compound  space group  case  theory  remark  energy of formation [eV]
AgCu4Sn  F-43m  neutral Ag vacancy, 24-atom cell, from the pure elements  LAK  doubtful: it includes the strain energy of another functional's geometry  0.35
Chevrel-phase YMo6S8  R-3  neutral S vacancy (next to 3 Mo and 1 Y), 30-atom cell, from the pure elements  r2SCAN  -  3.55
monoclinic K1 Rb1 Se5  Cm  neutral K vacancy defect, 28 atoms per supercell, pure elements as reference  PET-OMAD-S+D3(BJ) (machine-learned potential)  -  2.92
tetragonal Cu4 Mg1 Ti1  P4/mmm  neutral Cu vacancy defect (14-fold site), 24 atoms per supercell, pure elements as reference  MACE-MPA-0 (machine-learned potential)  -  1.26
Hg6SSe5  Cm  neutral Se interstitial, 24-atom cell, from the pure elements  PBEsol  -  1.08
TaNb2Rh3  P4/mmm  neutral O interstitial, 24-atom cell, from the pure elements  SevenNet-0 (machine-learned potential)  -  -0.76
tetragonal Co1 Ni5 S8  I-4m2  neutral native S interstitial, 28 atoms per supercell, pure elements as reference  r2SCAN  -  3.29
cubic Cu7 Rh1  Fm-3m  neutral N interstitial, Rh-rich limit, 32-atom supercell  vdW-DF-cx  doubtful: it includes the strain energy of another functional's geometry  1.37
hexagonal Co1 Ru1 Ta1  P63/mmc  neutral Co vacancy defect, 36 atoms per supercell, pure elements as reference  PBEsol  -  0.98
tetragonal Ga5 In1 P6  P-4m2  neutral In antisite on the P site (site 1 of 3), 24 atoms per supercell, pure elements as reference  PET-OMat-S (machine-learned potential)  -  2.76
Y2HfZrN4  P2/m  neutral Hf-on-Zr antisite, 64-atom cell, from the pure elements  SevenNet-l3i5 (machine-learned potential)  -  -0.24
tetragonal ordered CdS0.75Se0.25  P-4m2  neutral Se vacancy defect, 32 atoms per supercell, pure elements as reference  optB86b-vdW  doubtful: it includes the strain energy of another functional's geometry  2.50
TiPtSi  Pnma  neutral Ti-on-Si antisite, 24-atom cell, from the pure elements  MS-B86bl  doubtful: it includes the strain energy of another functional's geometry  2.52
tetragonal B2 Co9 Ge4  I-42m  neutral B vacancy defect, 30 atoms per supercell, pure elements as reference  r2SCAN  -  1.98
monoclinic EuPO4 (europium orthophosphate)  P21/c  neutral O vacancy defect (site 2 of 4), 24 atoms per supercell, pure elements as reference  PBEsol  -  3.87
monoclinic Al1 As1 In5 Sb5  Cm  neutral In antisite on the Sb site (site 4 of 5), 36 atoms per supercell, pure elements as reference  HSE06  doubtful: it includes the strain energy of another functional's geometry  2.14
hexagonal Ga1 Ru1 Sc1  P-62m  neutral Ru antisite on the Ga site (next to 3 Ru and 6 Sc), 27 atoms per supercell, pure elements as reference  r2SCAN+SOC  doubtful: it includes the strain energy of another functional's geometry  1.62
monoclinic Nb3 Ni5 Sb5  C2  neutral Ni antisite on the Nb site (site 2 of 2), 26 atoms per supercell, pure elements as reference  PET-OMat-S (machine-learned potential)  -  1.57
trigonal ordered Zr0.2Ti0.8Se2  P-3m1  neutral Ti vacancy defect (site 1 of 2), 45 atoms per supercell, pure elements as reference  rVV10  -  5.48
triclinic ordered In0.125Ga0.625Al0.25Sb  P1  neutral Sb vacancy defect (site 2 of 8), 32 atoms per supercell, pure elements as reference  r2SCAN+D3(BJ)-ATM  doubtful: it includes the strain energy of another functional's geometry  2.78
hexagonal Al1 Ga2 N2 P1  P63mc  neutral Al vacancy defect, 36 atoms per supercell, pure elements as reference  HSE06  doubtful: it includes the strain energy of another functional's geometry  5.67
orthorhombic Al8 Cu4 Zr1  Immm  neutral Cu vacancy defect, 26 atoms per supercell, pure elements as reference  PET-MAD-S 1.6 (machine-learned potential)  -  0.94
tetragonal Mo4 Nb3 W1  P4/mmm  neutral Mo vacancy defect (14-fold site), 32 atoms per supercell, pure elements as reference  r2SCAN+SOC  doubtful: it includes the strain energy of another functional's geometry  3.80
Ca6RuO8  I4/mmm  neutral O vacancy (5-fold site), 30-atom cell, from the pure elements  BEEF-vdW  doubtful: it includes the strain energy of another functional's geometry  4.64